compound; space group; functional; remark; excess enthalpy over a mechanical mixture of Fm-3m PbSe and Fm-3m PbS [meV/atom]
Pb4SeS3; Pm-3m; WC; doubtful: it includes the strain energy of another functional's geometry; 10.37